r²SCAN with HSE06 band edges predicts that interstitial tungsten (W$_{i}$) in sellaite (magnesium difluoride) (remark: a lower state may be missing; a further charge may be stable; the carriers may be the host's own; a charge may not be stable) has a maximum stable charge state, q$_{max}$ of 5 e.
G0W0@ωB97X-D3(BJ)//ωB97X-D3(BJ) predicts that gaseous Zn(MeCp) (name: (methylcyclopentadienyl)zinc) (remark: not checked against measurements) has an ionization energy of occupied level 7, counted from the highest, degenerate levels grouped of 13.4 eV, an ionization energy of occupied level 8, counted from the highest, degenerate levels grouped of 14.6 eV, an ionization energy of occupied level 9, counted from the highest, degenerate levels grouped of 14.6 eV, an ionization energy of occupied level 10, counted from the highest, degenerate levels grouped of 14.6 eV, an ionization energy of occupied level 11, counted from the highest, degenerate levels grouped of 16.2 eV and an ionization energy of occupied level 12, counted from the highest, degenerate levels grouped of 16.6 eV.
DFT (r2SCAN) predicts that an O vacancy near the interface of SiO2 on Ge(001) (0.4 Å into the Ge from interface 2, at a site bonded to 2 Ge) (remark: one site in one model; shallow levels aren't counted) has a defect charge stable across the Ge bandgap of 0.00 e.
PBEsol on r²SCAN geometries predicts that rhodium interstitial in amorphous CaMgSi$_2$O$_6$ (total charge -1, E$_F$ halfway between the band edges, sample mean over cells with the metal at each cell's lowest-energy site) (remark: not checked against measurements; a learned potential made the glass) has a solution energy with respect to elemental bulk Rh of 3.57 eV and a solution energy relative to a free rhodium atom of -3.11 eV.
finite-field PBEsol predicts that those unreacted O-H bonds that were held in place (5 per cell) around the step O-Hf(OMe)3* + H2S → O-Hf(OMe)2(SH)* + MeOH (earlier: Hf(OMe)4 monomer binds at O-H and loses OMe as MeOH) on α-cristobalite SiO$_2$(101) slab bearing 4.9 single silanols (≡Si-OH) per square nanometer of surface (1.6 nm² supercell) (remark: not checked against measurements; each bond is taken as a local mode) has a summed IR stretch intensity (before the step, E ⊥ surface) of 292 km/mol.
HSE06-D3(BJ)//r²SCAN+rVV10 predicts that a neutral Bi atom on Ge's site in clean Ge(001)-2×1 with −3.0% in-plane biaxial strain (surface cell area 1.20 nm²) (remark: r2SCAN+rVV10 missed its lab check; includes a rearrangement of the surface) has an energy change on moving the atom from the ninth layer to the top layer of -2.09 eV and a layer-9-to-layer-3 segregation energy, beneath-dimer-row position, negative values favour segregation of -0.44 eV.
r²SCAN with HSE06 band edges gives a potassium-on-magnesium substitution (K$_{Mg}$) in Zn$_7$MgSe$_8$ [F$\bar{4}$3m] (ordered compound, μ$_i$ set to the pure elements) (remark: not converged with the cell's size; not checked against measurements) a formation energy ΔE$_f$ with the Fermi level at the center of the bandgap of 2.77 eV and a q minimizing the formation energy E$_f$(q) at E$_F$ = E$_g$/2 above the VBM of -1 e.
optB88-vdW//rev-vdW-DF2 gives OH on (CH$_3$)$_3$CN-precovered Mo(321) (3.0 (CH$_3$)$_3$CN/nm²) (1.67 nm² surface supercell) (remark: the same calculation in rev-vdW-DF2 missed its lab check on clean surfaces; the layer has a lower arrangement that the search missed; the search may have missed a lower arrangement of the layer; the clean surface's cell may differ in width) a change in adsorption energy relative to the clean surface (positive = weaker binding) of 0.15 eV.
DFT (r2SCAN) predicts that a freestanding [2$\bar{1}$$\bar{1}$0]-oriented nanowire, 1.17 nm in diameter, of vanadium disilicide [P6$_2$22] (modeled as a periodic V$_{13}$Si$_{26}$ cell of 39 atoms) has a fractional coordination loss 1 − ⟨Z⟩/Z$_{bulk}$ of the ideal cut (neighbors within 2.99 Å) of 21 % and a ratio of undercoordinated to total atoms N$_{uc}$/N$_{tot}$ for the ideal bulk truncation of 64 %.
r²SCAN+rVV10 gives a Cl atom (bonded to Ta) of intact adsorbed TaCl5 on clean cubic TaN(100) in a distorted geometry (at a coverage of 0.65/nm²) (remark: the thin slab distorts; the surface is metastable, as it has a lower form) a Cl–Ta bond length of 2.41 angstrom and a height relative to the topmost heavy atom of the surface before adsorption of 4.0 angstrom.
r²SCAN+rVV10 gives a wurtzite Al$_{0.67}$Sc$_{0.33}$N(0001) capacitor with short-circuited Pt(111) electrodes (8 cation planes thick, ordered alloy with zigzag chains of the rarer cation, fcc Pt strained to fit the film, abrupt single-domain model, polarized from bottom to top, with one N vacancy in the layer of cation plane 5 from the bottom, one per 55 Å², neutral cell, planes counted from the interface that the polarization points away from) (remark: not checked against measurements) a defect-induced band shift in cation layer 1 with respect to the Fermi level of -0.18 eV, a defect-induced band shift in cation layer 2 with respect to the Fermi level of -0.35 eV, a defect-induced band shift in cation layer 3 with respect to the Fermi level of -0.57 eV, a defect-induced band shift in cation layer 4 with respect to the Fermi level of -0.79 eV, a defect-induced band shift in cation layer 5 with respect to the Fermi level of -1.03 eV and a defect-induced band shift in cation layer 6 with respect to the Fermi level of -0.62 eV.
RPBE+D4 gives diffusion of the interstitial H in bulk NiAl (remark: the same calculation in r2SCAN missed its lab check) an energy barrier for migration of 0.54 eV.
r²SCAN+rVV10 gives ZrN(100) slab, initially bare, with Br surface coverage of 2.4 atoms per square nanometre (surface unit cell of 0.84 nm²) a pre-modification mean Bader charge of surface Zr that becomes bonded to 1 added Br of 1.99 e, an average Bader charge on surface Zr atoms with 1 added Br, after surface modification of 2.17 e, an initial mean bond distance to back-bonded N neighbours, intact bonds, for surface Zr that takes up 1 added Br of 2.268 angstrom and a mean bond distance from surface Zr carrying 1 added Br to its back-bonded N neighbors, intact bonds, after modification of 2.311 angstrom.
harmonic transition-state theory on RPBE//rev-vdW-DF2 gives the step Co(CH$_2$CHCH$_2$)(CO)$_3$* → Co(CH$_2$CHCH)(CO)$_3$* + H* on H-precovered CoSi(100) (Co/Si termination, 15.4 H nm⁻²) (1.56 nm² surface supercell) (remark: may be too fast, as any rise to the separated fragments isn't counted) a log10 of the reactive sticking probability at 300 °C, assuming no blocking by the layer of -21.6.
r²SCAN on HSE06 geometries gives a strontium-on-gallium substitution (Sr$_{Ga}$) in β-gallium sesquioxide [C2/m] (charge +2, spin 3/2, on the Ga site with 6 O at a mean 2.00 Å, about Cs symmetry, nucleus: Ga with 4 O at 1.83 to 1.92 Å, 4.67 Å from the atom with the most spin, mean of 2 alike) (remark: a lower, rearranged state exists; a state with opposed spins is lower; the ground state is unsure; the sign means little, as η is near 1) a ⁶⁹Ga nuclear quadrupole coupling eQV_zz/h of 24.4 MHz.
G₀W₀@r²SCAN + r²SCAN+rVV10 relaxation energies predicts that interstitial Au in stibnite Sb2S3 [Pnma] (remark: a lower state may be missing; spin-orbit coupling matters here, and is left out; less sure for a partly filled d or f shell; not converged with the cell's size; not checked against measurements) has a (1+/1−) defect level above the top of the valence band of 1.27 eV.
r²SCAN on HSE06 geometries predicts that the aluminum–aluminum complex (Al$_{B}$–Al$_{B}$) in hexagonal boron nitride (at the measured lattice, charge +1, spin 1/2, about C2 symmetry, nucleus: B with 3 N at 1.43 to 1.47 Å, 3.89 Å from the atom with the most spin, mean of 2 alike) has a boron-11 quadrupole coupling constant (QCC) of 3.72 MHz and a net spin within the atom's Voronoi cell of 0.005 electrons.
HSE06 ΔSCF gives an Al atom (bonded to 3 N at 1.85 to 1.88 Å; 2.0 Å from the defect's centre; 3.4 Å into the Al0.25Ga0.75N from the interface at the Ga face (0001) of Al0.25Ga0.75N) at an N vacancy (charge +1; 4.0 Å into the Al0.25Ga0.75N from the interface at the Ga face (0001) of Al0.25Ga0.75N) in a stack of Al$_{0.25}$Ga$_{0.75}$N(0001)–Al$_2$O$_3$ interface structure (remark: atoms' shifts narrowly missed their lab check; one small model of the interface; the glass has partly ordered; the frozen core made Al's shifts 12% off in test molecules) an Al 2p BE shift vs. the same atom without the defect of 0.76 eV.
r²SCAN+rVV10 predicts that a bilayer of GaSe-type GaInS2 (S-In-Ga-S from the bottom) on SnS2 with its upper layer shifted 1/6 of the cell's long diagonal from AbC CaaC stacking (sites lettered from the bottom, anions in capitals, strained to a common lattice, AbC AbbA is at 1/3) (remark: not checked against measurements) has an energy relative to AbC AbbA stacking of 43.07 meV per unit cell, a van der Waals gap (distance between facing atomic planes) of 3.466 angstrom and an electrostatic potential difference (vacuum above minus vacuum below) of 420.6 mV.
ωB97M-V/SMD//B3LYP-D4 with 12 explicit outer waters and a learned potential's vibrations gives the aqueous conversion of [La(HO2)2(OH)(H2O)3] (dodecahedral, singlet, ligand bound by 2 O and 2 OH, protonated at coordinated O ×2) to [La(HO2)2(OH)(H2O)5] (tricapped trigonal prismatic, singlet, ligand bound by 1 O and 2 OH, protonated at coordinated O ×2) (balanced by liquid water; ligand, in any protonation state: peroxide) (remark: not checked against measurements; unsure by about 10 kJ/mol) a standard-state Gibbs free energy change (25 °C) of 4.0 kJ/mol.
optB88-vdW//rev-vdW-DF2 predicts that the reaction 11 W(s) + W(C6H6)2(g) → 12 WC(s) + 6 H2(g) (remark: this method missed its lab check, putting depositions too far uphill) has a ΔE$_{el}$ for the reaction of -8.11 eV, a ΔG$_{rxn}$ (200 °C, each gas at 1 bar) of -11.91 eV, a ΔG$_{rxn}$ (300 °C, each gas at 1 bar) of -12.40 eV and a ΔG$_{rxn}$ (400 °C, each gas at 1 bar) of -12.88 eV.
DFT (r2SCAN) gives an interstitial H atom close to the interface between Al$_2$O$_3$ and 4H-SiC(0001) (0.4 Å into the amorphous Al2O3 from interface 2, the C face, (000-1), of 4H-SiC against Al2O3, bonded to 1 C at charge +1, bonded to 1 C at charge -1, Fermi level at the VBM of 4H-SiC, against H2 molecules) (remark: one site in one model; includes a wider rearrangement of the stack; not checked against measurements) a formation energy (q = -1) of -0.95 eV.
ωB97M-V//ωB97X-D3(BJ) predicts that the prereaction complex for gas-phase formation of WBr2F3 and HBr from WBr3F2 and HF by protonolysis (S = 1/2) (remark: not checked against measurements; strong spin-orbit coupling is left out) has an enthalpy relative to the separated reactants at 298 K of -49.5 kJ/mol.
optB88-vdW//rev-vdW-DF2 predicts that cyclo[CH$_2$CH$_2$CH$_2$CH$_2$CH$_2$CH]* → cyclo[CH$_2$CH$_2$CH$_2$CH$_2$CHCH]* + H* on the Si/Ti-terminated C54-TiSi$_2$(131) surface (axes a < b < c) (remark: not checked against measurements) has a Δ$_r$E for separately adsorbed species of 0.37 eV.